Calculated properties

(100) Pt2Pd2Ni5 surface in C2/m, no. 12, 5.2 Å thick film by DFT-r2SCAN => magnetization M 0.66 μB/atom
Cd3SSe2 in P63mc, no. 186, V_Cd^0 defect (next to 4 Se), 48-atom simulation cell, with respect to the elemental phases by r²SCAN+D3(BJ)-ATM (remark: doubtful) => energy of formation 3.82 eV
WRu in Pmma by DFT (LDA) => DOS within ~0.4 eV of EF 1.061 states/eV per atom
PdNiGe in P4/nmm, no. 129 by HISS => DOS within ~0.4 eV of EF 0.134 states/eV per atom
BaCu2SnSe4 in Ama2, no. 40, Pb_Sn defect, on 1 of 4 sublattice sites by HSE12s => theoretical E_LUMO − E_HOMO 1.398 eV
TiMo2Se6 in P3m1, no. 156, V_Mo^0 defect (site 1 of 2), simulation box of 36 atoms by rVV10 => DOS within ~0.4 eV of EF 0.475 states/eV per atom
Au4In5Sn3 in I-42m, no. 121 by DFT-PBEsol => DOS within ~0.4 eV of EF 0.333 states/eV per atom
BaMg2Zn2Ge2 in R-3m, no. 166 by DFT-r2SCAN => lattice parameter a 4.482 Å, lattice constant c 26.31 Å, crystal density 5.028 g/cm^3, ⟨dNN⟩ 2.789 Å, shortest interatomic distance 2.674 Å
Li14Cu2O9 in P-3, no. 147 by PBEsol+DMFT => theoretical energy band gap 4.17 eV
K2Pb2AsSb in P3m1 by MACE-MPA-0 (machine-learned potential) => mean atomic volume 37.0 A^3/atom
ordered NbAs0.25P0.75 in Cm, no. 8, C_As defect (site 1 of 2), on 1 of 4 sublattice sites by HISS (remark: doubtful: the average over energy may be far from the value at the Fermi level itself, and can even change the other way) => DOS within ~0.4 eV of EF 0.183 states/eV per atom
CsRbNbVN4 in F-43m by PET-OMAD-S (machine-learned potential) => mean atomic volume 19.5 A^3/atom
chalcopyrite MgSiP2, In_Mg defect, on 1 of 10 sublattice sites by DFT-r2SCAN => lattice parameter a 5.707 Å, lattice constant c 10.25 Å, ⟨d⟩ from the doped site to its 4 NNs 2.575 Å, atomic volume change ΔΩ/Ω0 0.047 %
Sc6AlSn in P4/mmm, no. 123, Pb_Sn defect, on 1 of 4 sublattice sites by DFT (LDA) (remark: doubtful: it includes the strain energy of another functional's geometry) => substitution energy 0.43 eV
CdB2 in P6/mmm, no. 191 by DFT-HSE06 => theoretical energy band gap 0.00 eV
MnFeAs in F-43m, no. 216 by PBEsol+SOC => DOS within ~0.2 eV of EF 0.883 states/eV per atom, maximum spin magnetic moment on a single atom 2.402 μB, maximum on-site orbital magnetic moment (absolute value) 0.012 μB; vs expt.: MnFeAs (P4/nmm): ordered moment = 3.6 μB (for Mn, neutron diffraction)
Sb3AsSe8 in Cm, no. 8 by DFT-r2SCAN (remark: doubtful: it includes the strain energy of another functional's geometry) => mixing enthalpy with respect to C2/m AsSe2 and C2/m SbSe2 6.239 meV/atom
La2Bi2O4TeSe in Pm, no. 6 by DFT-HSE06 => theoretical energy band gap 2.49 eV
Ta3TiRu4 in Im-3m, no. 229 by DFT-r2SCAN => DOS within ~0.4 eV of EF 1.226 states/eV per atom
tetragonal Gd2Mo3O12 by DFT-HSE06 => theoretical widest DOS gap near the Fermi level EF 4.986 eV, theoretical E_LUMO − E_HOMO 4.986 eV, maximum spin magnetic moment on a single atom 6.926 μB
Ge7SSe2Te4 in Cm, no. 8, Ge_Se^0 defect (3-fold site), 42-atom simulation cell, with respect to the elemental phases by r²SCAN+SOC (remark: doubtful: it includes the strain energy of another functional's geometry) => energy of formation 1.63 eV
NbAsSe in Immm by DFT-HSE06 => DOS within ~0.4 eV of EF 0.369 states/eV per atom
(10-11) FePt4 surface in R-3m, no. 166, 7.1 Å thick film by DFT-PBEsol => DOS within ~0.2 eV of EF 1.371 states/eV per atom, electron spin polarization in an energy window around EF -0.37 %, maximum spin magnetic moment on a single atom 3.034 μB
Rb2AcOsO6 in Fm-3m, no. 225 by DFT-r2SCAN => lattice parameter a 8.708 Å, crystal density 6.883 g/cm^3, ⟨dNN⟩ 2.183 Å, shortest interatomic distance 1.881 Å